DFT results

A (100)-oriented surface of hafnium dioxide (HfO2) (P42/nmc) (8.9 Å film) was studied in DFT (PBEsol), where its E_vac − E_VBM equals 5.09 eV.
Within DFT (PBEsol), the neutral V_Sc defect in ScAg2Al (Fm-3m) (32-atom cell, from the pure elements) is found to have a formation enthalpy of 1.69 eV.
The (010) surface of Al2GaP2As (Imm2) (17.6 Å film) was studied in DFT (PBE), where its E_vac − E_CBM equals 4.30 eV.
A sheet of HfTaSe4 (P2/m) (1 layer) was studied in PBE+D3(BJ), where its density of states N(E) averaged over approximately EF ± 0.2 eV equals 0.387 states/eV per atom.